First-principles data

niobium nitride (P-6m2, #187), Sb(Nb) by r2SCAN meta-GGA → Sb Bader charge 0.92 e, Sb magnetic moment 0 μ_B, trace of the relaxation volume tensor 5.2 Å³, minimum Sb-N distance 2.38 Å, minimum Sb-Nb distance 2.91 Å